Simulation summary

Crystal	Space group	System	Functional	Remark	Result
SnSiO₄	C222₁	neutral Si vacancy defect, 24-atom simulation cell	DFT (PBEsol)	-	net μ_spin per cell 4 μB; highest spin moment of any atom 1.065 μB
AlGa₃O₆	Cm	substitutional N impurity at the O site (site 2 of 6), substituted fraction x = 1/18	DFT (PBE)	-	net μ_spin per cell 1 μB; highest spin moment of any atom 0.556 μB
Al₂GaInO₆	Cm	substitutional Pb impurity at the In site, substituted fraction x = 1/4	PBEsol+D3(BJ)	-	net μ_spin per cell 0.924 μB; highest spin moment of any atom 0.236 μB
tritin tetranitride	P31c	substitutional Ga impurity at the Sn site (site 1 of 2), substituted fraction x = 1/12	DFT (PBEsol)	doubtful	net μ_spin per cell 1 μB
LiH	R-3m	neutral H vacancy, under -2.4% of biaxial strain in the (111) plane, 54-atom cell	DFT (PBEsol)	-	net μ_spin per cell 1 μB; highest spin moment of any atom 0.027 μB
monoclinic yttrium orthoniobate	-	neutral Y vacancy defect, 24-atom simulation cell	r2SCAN meta-GGA	-	net μ_spin per cell 3 μB; highest spin moment of any atom 0.577 μB
zinc tin trioxide	P2/c	substitutional Al impurity at the Sn site, 12.5% Al-doped	DFT (PBE)	doubtful: the moment doesn't fit the electron count, so bands are partly filled on this k-mesh	net μ_spin per cell 0.778 μB; highest spin moment of any atom 0.149 μB
Pb₂MgCa₂Sr	Pmn2₁	substitutional Ga impurity at the Pb site (7-fold site), 25% Ga-doped	DFT (PBEsol)	doubtful	net μ_spin per cell 0.270 μB; highest spin moment of any atom 0.029 μB
MoWTe₄	P-6m2	substitutional Fe impurity at the W site, substituted fraction x = 1/4	DFT (PBEsol)	-	net μ_spin per cell 2 μB; highest spin moment of any atom 2.019 μB
Rb2PtI6	Fm-3m	neutral I interstitial, 36-atom cell	r2SCAN meta-GGA	doubtful: the moment doesn't fit the electron count, so bands are partly filled on this k-mesh	net μ_spin per cell 1.404 μB; highest spin moment of any atom 0.488 μB
mullite-type Al₄Bi₂O₉	-	neutral Bi vacancy defect, 30-atom simulation cell	DFT (PBEsol)	-	net μ_spin per cell 1.007 μB; highest spin moment of any atom 0.394 μB
GeSiO₄	C2	substitutional Sb impurity at the Ge site, substituted fraction x = 1/6	PBE+D3(BJ)	-	net μ_spin per cell 1 μB; highest spin moment of any atom 0.469 μB
AgLi₂Cl₃	Immm	neutral interstitial F atom, 30-atom simulation cell	DFT (PBEsol)	doubtful	net μ_spin per cell 0.005 μB; highest spin moment of any atom 0.001 μB
Zn₃CdO₄	P3m1	substitutional Ga impurity at the Zn site (site 3 of 3), 16.7% Ga doping, +0.75% biaxial strain in the (0001) plane	DFT (PBE)	doubtful	net μ_spin per cell 0.149 μB; highest spin moment of any atom 0.027 μB
ZnCd₃Se₂Te₂	P3m1	substitutional Cu impurity at the Zn site, substituted fraction x = 1/4	DFT (PBE)	doubtful	net μ_spin per cell 0.479 μB; highest spin moment of any atom 0.130 μB
carborundum	R3m	substitutional P impurity at the Si site, -1% biaxial strain in the (111) plane, 1/16 doping	PBEsol+D3(BJ)	doubtful	net μ_spin per cell 0.069 μB; highest spin moment of any atom 0.002 μB
Cs3TaO8	I-42m	N substituting for O (site 1 of 2), 1 in 16	WC	-	net μ_spin per cell 1 μB; highest spin moment of any atom 0.650 μB
wakefieldite (yttrium vanadate)	-	substitutional Cd impurity at the Y site, 25% Cd-doped	PBE0	doubtful	net μ_spin per cell 1 μB
InScSi₂O₇	C2	substitutional N impurity at the O site (site 3 of 4), 14.3% N-doped	DFT (PBEsol)	-	net μ_spin per cell 1 μB; highest spin moment of any atom 0.499 μB
zinc-blende GaAs	F-43m	neutral As vacancy, 32-atom cell	PBE+D3	doubtful	net μ_spin per cell 0.000 μB; highest spin moment of any atom 0.000 μB
O3-TiNaO₂	-	neutral Ti-on-Na antisite defect, 28-atom simulation cell	DFT (PBE)	doubtful	net μ_spin per cell 2.646 μB
PtZrS₂Se₂	-	substitutional I impurity at the S site (next to 1 Pt and 2 Zr) in a sheet, 12.5% I-doped	DFT-LDA	doubtful: the moment doesn't fit the electron count, so bands are partly filled on this k-mesh	net μ_spin per cell 0.517 μB; highest spin moment of any atom 0.081 μB
ZrHfS₂Se₂	P3m1	substitutional In impurity at the Hf site, 25% In doping, +2.4% biaxial strain in the (0001) plane	r2SCAN+D3(BJ)-ATM	doubtful	net μ_spin per cell 0.312 μB; highest spin moment of any atom 0.055 μB
TiHf₃O₈	P-43m	substitutional Ta impurity at the Ti site, substituted fraction x = 1/4	AM05	-	net μ_spin per cell 1.001 μB; highest spin moment of any atom 0.302 μB